Within rev-vdW-DF2, Ru(acac)2(a) + O(a) = Ru(acac)(a) + CH₃C(O)₂CHC(CH₃)O(a) on Ru(101̄1) (acac: acetylacetonate) (remark: this method missed its lab check; the path may rise further; a much lower path may exist; only an estimate, as no saddle converged) is found to have an activation barrier from the separately adsorbed reactants of 2.36 eV.